β-Si₃N₄, Pt-for-Si substitution, charge -1, spin 1/2, about C1 symmetry, nucleus: N with 2 Si at 1.71 to 1.72 Å and 1 Pt at 2.04 Å, 2.04 Å from the atom with the most spin | r2SCAN on HSE06 geometries (remark: in a test radical the isotropic part was over 25% off the all-electron value) | isotropic hyperfine parameter A_iso of ¹⁴N 7.38 MHz | ¹⁴N dipolar HFCC A_dip (A∥ = A_iso + 2A_dip) 1.95 MHz
α-GaN, complex of a vacant Ga site and a Si-for-Ga substitution, charge -1, spin 1/2, about C1 symmetry, nucleus: N with 4 Ga at 1.94 to 1.96 Å, 2.97 Å from the atom with the most spin | HSE06 | isotropic hyperfine parameter A_iso of ¹⁴N 4.73 MHz | ¹⁴N dipolar HFCC A_dip (A∥ = A_iso + 2A_dip) 2.00 MHz | ¹⁴N nuclear quadrupole coupling constant -0.05 MHz | Voronoi atomic spin population ρ 0.035 electrons | s-projected spin magnetization within the atom's PAW sphere 0.002 electrons | site-projected net spin of p character (PAW sphere) 0.025 electrons
Si2N2O (space group Cmc21), N on O's site next to interstitial H, charge +1, spin 1/2, about Cs symmetry, nucleus: N with 1 H at 1.03 Å and 2 Si at 1.78 Å, part of the defect and with the most spin | DD-PBE0 on HSE06 geometries | isotropic hyperfine parameter A_iso of ¹⁴N 26.7 MHz | ¹⁴N dipolar HFCC A_dip (A∥ = A_iso + 2A_dip) 35.3 MHz | ¹⁴N nuclear quadrupole coupling constant -2.49 MHz | Voronoi atomic spin population ρ 0.658 electrons
2H-AlN, C interstitial defect, charge 0, spin 1, about Cs symmetry, nucleus: N with 4 Al at 1.86 to 1.90 Å, 2.98 Å from the atom with the most spin, mean of 2 alike | HSE06 (remark: the ground state is unsure) | isotropic hyperfine parameter A_iso of ¹⁴N 4.70 MHz | ¹⁴N dipolar HFCC A_dip (A∥ = A_iso + 2A_dip) 0.79 MHz | ¹⁴N nuclear quadrupole coupling constant -0.46 MHz | quadrupolar asymmetry parameter ηQ 0.53 | Voronoi atomic spin population ρ 0.029 electrons | s-projected spin magnetization within the atom's PAW sphere 0.003 electrons